{"formula": "alpha-AgSbS2", "sg": "C2/c", "xc": "r²SCAN", "lowest E_f (antisite pair) [eV]": 1.30}
{"formula": "GeV2O6", "sg": "P42/mnm", "xc": "HSE06", "net magnetic moment μ [μB/atom]": 0.00}
{"formula": "Ta2Cu", "sg": "I4/mmm", "xc": "r²SCAN", "formation enthalpy [eV atom⁻¹]": 0.17}
{"formula": "Ba4InTaO8", "sg": "Cmmm", "xc": "r²SCAN", "mean atomic volume [Å3/atom]": 16.6}
{"formula": "Y6Ni2Hg", "sg": "Immm", "xc": "r²SCAN", "mass per unit volume [g/cm³]": 6.23, "energy above the lowest-energy combination of other phases [meV atom⁻¹]": 10, "cohesive energy Ec [eV atom⁻¹]": 4.16, "DOS at the Fermi level [per eV per atom]": 0.94}
{"formula": "CoSc7Cl12", "sg": "R-3", "xc": "r2SCAN+rVV10", "formation enthalpy [eV atom⁻¹]": -2.13}
{"formula": "Sc3As2", "sg": "Pnma", "case": "(013) surface", "xc": "RPBE", "E_ads(N) from RPBE [eV]": -2.81}
{"formula": "Ti4CuGa5", "sg": "P4/m", "xc": "r²SCAN", "incompressibility [GPa]": 127}